{"compound": "W₂GeC", "space_group": "No. 194", "method": "PET-OMat-S (machine-learned potential)", "K_0 [GPa]": 231}
{"compound": "SnAuCu", "space_group": "No. 216", "method": "r²SCAN", "volume per atom [Å³/atom]": 20.0}